With r2SCAN+rVV10, we obtain for C6H6N4O3Pb (P21/c) an electron mass (along b) of 3.8 m_e, an electron mass (at 5° from c) of 7.0 m_e and an electron mass (at 5° from the normal to the bc plane) of 33 m_e.
With r2SCAN+rVV10, we obtain for C6H10Br2HgN2S4 (P-1) an electron mass (at 44° from the normal to the ab plane) of 3.7 m_e, an electron mass (at 37° from the normal to the ac plane) of 5.5 m_e and an electron mass (at 29° from a) of 7.2 m_e.